Calculated properties

* YAlN2 in P3m1, trigonal: PET-OMat-S+D3(BJ) (machine-learned potential) volume per atom 14.0 A^3/atom
* Al2AsSb in Pmn21, orthorhombic, uniaxially strained by -1.5% along [010]: GGA-PBEsol volume per atom 25.8 A^3/atom